(110)-oriented CoP3 surface in Im-3, top layer 2 P, then Co2P2
functional: r²SCAN
work function φ: 5.24 eV

(10-10)-oriented BaRhRuO6 surface in P312, top layer BaO2, then Ru
functional: r²SCAN
work function φ: 3.50 eV

CoGa5 in I4/mcm, (110) surface, ending in 2 Ga over Ga
functional: r²SCAN
work function φ: 4.60 eV

(11-21)-oriented ScCuSi surface in P-62m, top layer CuSi, then Sc
functional: r²SCAN
work function φ: 3.88 eV

(001)-oriented La2Co3NiP4 surface in P-4m2, top layer Co, then 2 P
functional: r²SCAN
work function φ: 4.09 eV

(111)-oriented full-Heusler Ni2TiSn surface, top layer Ni, then Sn
functional: r²SCAN
work function φ: 3.99 eV

GdCoSi3 in I4mm, (100) surface, ending in GdCoSi3 over GdCoSi3
functional: r²SCAN
work function φ: 4.12 eV

Co5Sn7 in I4mm, (101) surface, ending in 2 Sn over Co
functional: r²SCAN
work function φ: 4.50 eV

(110)-oriented kesterite-type Cu2ZnSnS4 surface, top layer CuSnS2, then S
functional: r²SCAN
work function φ: 5.35 eV
experimental value: Cu2ZnSnS4 (I-4): work function = 4.68 eV (single crystal, slight residual surface contamination, XPS)

(101)-oriented RhAuIn4 surface in P4/mmm, top layer In, then In and RhAu
functional: r²SCAN
work function φ: 4.17 eV

(100)-oriented BaRh2In5 surface in Immm, top layer BaRh2In5, then BaRh2In5
functional: r²SCAN
work function φ: 3.75 eV

(110)-oriented face-centered cubic Ni surface, top layer Ni, then Ni
functional: r²SCAN
work function φ: 4.33 eV
experimental value: work function = 5.04 eV (fcc, single crystal, (110) face, photoemission)

(101)-oriented TbNi2B2C surface in I4/mmm, top layer Ni, then B
functional: r²SCAN
work function φ: 4.86 eV

(010)-oriented Ti3AlC surface in Cmcm, top layer 2 Ti, then Ti
functional: r²SCAN
work function φ: 3.65 eV

Li2PdSb in F-43m, (111) surface, ending in Li over Sb
functional: r²SCAN
work function φ: 2.97 eV

(100)-oriented half-Heusler HfPdSn surface in F-43m, top layer Pd, then HfSn
functional: r²SCAN
work function φ: 3.81 eV